Q: What does B3LYP-D4/C-PCM with no outer waters give for [Al(C2H4NO2)(H2O)4]²⁺ in aqueous solution (octahedral, singlet, ligand bound by 1 amine N and 1 carboxyl O; ligand, in any protonation state: glycinate)?
A: The bond distance between the aluminum centre and the carboxyl O donor atom is 1.842 Å, the length of the bond between Al and the amine N of the ligand is 2.006 Å, the d_min(Al–OH2) is 1.918 Å and the longest Al–water bond distance is 1.934 Å.